crystal, symmetry, case, functional, remark, result
aqueous-phase HBr attack cleaving the Ti–N linkage of the Ti(OH)3-NHTi(OH)3 cluster representing an oxidized titanium nitride surface, -, "3 more waters included explicitly, 1 mol dm⁻³ etchant with its components already associated, metal first takes up the new ligand", ωB97M-V/SMD//B3LYP-D4, "this method missed its lab check; the vibrations don't confirm a saddle; includes the metal's uptake of water; the metal may hold too few waters; forms with a further bridge, which can be much lower, were left out", "Gibbs energy of the first transition state relative to the separated reactants (Ti-Br forms, 25 °C) -34.6 kJ/mol"
bare Ru(0001), -, "surface Ru atom (bonded to 9 Ru, and to C and Cr of the adsorbate; level with the adsorbate-free surface's top heavy atom) beside reacted Cr(CO)6 (split into C4CrO4 (on Ru) and 2 × CO (on Ru)), coverage 0.99 per nm²", r²SCAN on r²SCAN+rVV10 geometries, other products may be lower, "Bader charge of Ru (ground state) -0.11 e; Bader charge of Ru (with the core hole, counting its charge) -0.40 e"
cyclo[CH(O)CH2CH2CHCHCH2CH2CH]* → cod* + O* on Cu(111), -, "cod: 1,5-cyclooctadiene", harmonic transition-state theory on RPBE//rev-vdW-DF2, -, "log10 of the forward rate constant in s⁻¹ (200 °C) 1.9; log10 of the forward rate constant in s⁻¹ (300 °C) 3.9; log10 of the forward rate constant in s⁻¹ (400 °C) 5.3; log10 of the backward rate constant in s⁻¹ (300 °C, per site at unit coverages) 1.8"
monoclinic (P21/c) ZrO2 where Gd and Ge occupy 12.5% and 6.25% of the cation sites and compensating vacancies occupy 3.12% of the O sites, -, "no applied stress, one SQS realization with cell contents Zr26Gd4Ge2O62", DFT-PBEsol, not checked against measurements; the polar phase is strongly distorted, energy relative to the polar Pca21 phase -8.3 meV per formula unit
the gas-phase dissociative electron attachment e⁻ + AlMe2(SMe) → AlMe(SMe) + CH3⁻, -, -, PBE0-D3(BJ)//ωB97X-D3(BJ), not checked against measurements, thermochemical threshold energy at 0 K 3.41 eV
gas-phase DI channel e⁻ + TaClBr → 2e⁻ + TaCl⁺ + Br, -, -, ωB97M-V//ωB97X-D3(BJ), not checked against measurements; a ground state's spin is unsure, thermochemical threshold energy at 0 K 11.77 eV
atomic F adsorbate on the Si-terminated CoSi2 (111) facet, -, "2.0 F/nm², most stable site", RPBE on rescaled rev-vdW-DF2 geometries, the same calculation in rev-vdW-DF2 missed its lab check on pure metals; the thin clean slab is slightly more stable with its upper planes slid, "adsorption energy (F taken from gaseous HF minus ½ H2, negative if exothermic) -1.00 eV"
ordered Si0.5Ge0.5, F-43m, "primary knock-on germanium atom, one 24.8 eV recoil event along [0.75 0.4 1] in a 144-atom cell at 0 K, 4-fold coordinated by Si, launched 54° from the vector to a bonded neighbour, initial line of flight passing 1.3 Å from the Ge atom 3.7 Å ahead", r²SCAN molecular dynamics, -, kinetic energy of the struck atom (at 668.17 fs) 0.31 eV